Simulation summary

* Ga4AlN5 (space group I-4): GGA-PBEsol formation energy -0.80 eV/atom
* TiTeO₄ (space group Cmmm): GGA-PBEsol formation energy -1.99 eV/atom
* Na₅MnO₅ (space group C2/c), FM state: GGA-PBEsol formation energy -1.55 eV/atom
* HfTa₂Nb₂Ge₅ (space group R3m): AM05 (remark: doubtful: it includes the strain energy of another functional's geometry) formation energy -0.14 eV/atom
* PdPtSn₂ (space group Pmn2₁): MACE-MPA-0 (machine-learned potential) formation energy -0.54 eV/atom
* Hf₂PtNiSn₂ (space group R3m): GGA-PBE formation energy -0.79 eV/atom
* Sc₂TiNbAg₄ (space group Pmm2): PET-OMat-S (machine-learned potential) formation energy 0.02 eV/atom
* Zn₃SSe₂ (space group P4/nmm): rev-vdW-DF2 formation energy -0.55 eV/atom
* Zn4AlVO8 (space group P2/m): DFT-LDA (remark: doubtful: it includes the strain energy of another functional's geometry) formation energy -2.17 eV/atom
* K₆CSe (space group P-6m2): GGA-PBE (remark: doubtful: it includes the strain energy of another functional's geometry) formation energy 0.26 eV/atom
* BaSrNiBiO₆ (space group F-43m): GGA-PBEsol formation energy -1.75 eV/atom
* Ru₃SiGe₄ (space group P3m1): optB88-vdW (remark: doubtful: it includes the strain energy of another functional's geometry) formation energy 0.17 eV/atom